Task: estimate the r²SCAN+U result for melilite-type FeBa₂Ge₂O₇.
Answer: phonon cut-off frequency ν_max 843 1/cm, frequency of the highest longitudinal optical (LO) mode at the Γ point 843 1/cm, DOS-weighted average phonon frequency ω_av 327 1/cm, Debye temperature from the mean phonon frequency 627 K, largest gap in the vibrational density of states (VDOS) 180 1/cm and zero-point vibrational energy 60.8 meV/atom